Computed values

Crystal; Space group; Case; Theory; Result
C2 Ta1 Ti1 V1 W1; No. 6; 1/1 SL; r²SCAN; "average distance from Ta to its 3 nearest neighbors 2.149 angstrom; average distance from W to its 3 nearest neighbors 2.105 angstrom"
AlGaPAs; R3m; 2 + 2 superlattice; HSE06@PBE; calculated band gap 2.0 eV
ordered ZnSe0.5Te0.5; No. 31; -; SevenNet-l3i5 (machine-learned potential); formation energy from the elements -0.6 eV/atom
SnBiSbTe4; -; sheet, two layers, turned 180°, Te over Sb; rev-vdW-DF2; "length of lattice vector a 4.379 angstrom; mean nearest-neighbour distance 3.096 angstrom; out-of-plane distance between the outermost atoms 25.39 angstrom; centre-to-centre interlayer spacing 14.16 angstrom"
S2 Ta1; -; freestanding sheet; DFT-LDA; formation energy from the elements -1.2 eV/atom
Cd4 S3 Se3 Zn2; No. 7; 2/2 SL; revPBE+D3(BJ); harmonic mean of the directional hole effective masses 0.292 m_e
Ag4 Co1 Cu1 Sn2; No. 6; 2/2 SL; GGA-PBEsol; "crystal density 9.883 g/cm^3; mean nearest-neighbour distance 2.710 angstrom; length of lattice vector a 5.817 angstrom; lattice constant b 4.568 angstrom; c-axis length 10.01 angstrom; interaxial angle β in the conventional cell 90.23 deg"
Zr4S4SeTe3; Cm; -; GGA-PBEsol; average distance from Zr to its 6 nearest neighbors 2.694 angstrom
B2 C1 Te1; -; freestanding sheet, bilayer, one layer rotated by 180°, B directly above B; DFT-LDA; "density of electronic states g(E) within roughly 0.2 eV on either side of the Fermi level 0.215 states/eV per atom; binding energy per unit area between the two layers 0.418 J m⁻²"
Al1 N3 Y2; No. 164; -; GGA-PBE; "length of lattice vector a 3.316 angstrom; c-axis length 7.977 angstrom; crystal density 5.396 g/cm^3; mean nearest-neighbour distance 2.303 angstrom; average distance from Al to its 6 nearest neighbors 2.217 angstrom"
dhcp Al; -; -; r²SCAN; density of electronic states g(E) within roughly 0.4 eV on either side of the Fermi level 0.374 states/eV per atom
In3Ga3P2As2Sb2; Pmm2; 1 + 1 superlattice; r²SCAN; average distance from Ga to its 4 nearest neighbors 2.523 angstrom
Ta2TiCN2; Pm; -; r²SCAN; density of electronic states g(E) within roughly 0.4 eV on either side of the Fermi level 0.377 states/eV per atom
Ge1 O8 Si1 Sn1 Zr1; No. 6; 1/1 SL; GGA-PBEsol; volume 11 Å^3/atom
ordered SrSe0.5S0.5; No. 129; 4/4 SL; HSE06@PBE; calculated band gap 3.2 eV
Sn2Ge2SSe2Te; Pm; 4 + 4 superlattice; DFT-LDA; formation energy from the elements -0.3 eV/atom
Ba1 O6 Sn1 Sr1 Ti1; No. 99; 1/1 SL; GGA-PBEsol; calculated band gap 1.9 eV
ordered Hf0.5Ti0.5TaN2; No. 25; 1/1 SL; PET-MAD-S 1.6 (machine-learned potential); volume 11 Å^3/atom
CaLa; P4/mmm; 1 + 1 superlattice; GGA-PBEsol; "crystal density 4.019 g/cm^3; mean nearest-neighbour distance 3.607 angstrom; length of lattice vector a 3.607 angstrom; c-axis length 5.682 angstrom; average distance from Ca to its 12 nearest neighbors 3.748 angstrom; average distance from La to its 12 nearest neighbors 3.748 angstrom"
S2 W1; -; freestanding sheet; DFT-LDA; electron affinity (EA) 4.0 eV
ordered ZnS0.5Te0.25Se0.25; No. 115; 1/1 SL; PET-OMat-S (machine-learned potential); elastic constant C44 35.36 GPa
ordered CoNiSi0.5Ge1.5; No. 1; 2/2 SL; DFT-LDA; density of electronic states g(E) within roughly 0.4 eV on either side of the Fermi level 0.400 states/eV per atom
ordered In0.5Ga0.5S0.5Se0.5; -; freestanding sheet, bilayer, 180° twist, Se on top of In; r2SCAN+D3(BJ); "length of lattice vector a 3.805 angstrom; mean nearest-neighbour distance 2.491 angstrom; out-of-plane distance between the outermost atoms 13.11 angstrom; centre-to-centre interlayer spacing 8.147 angstrom"
Y2TaNbO8; P2; 1 + 1 superlattice; MACE-MPA-0 (machine-learned potential); bulk modulus 138 GPa